In3GaTeS3 (Pm, #6)
functional: rSCAN
calculated largest E_g near the Fermi energy: 1.418 eV
calculated energy gap between occupied and unoccupied states: 1.418 eV

MgCdZn2Se4 (Cm, #8)
functional: RS-DDH
calculated largest E_g near the Fermi energy: 2.301 eV
calculated energy gap between occupied and unoccupied states: 2.301 eV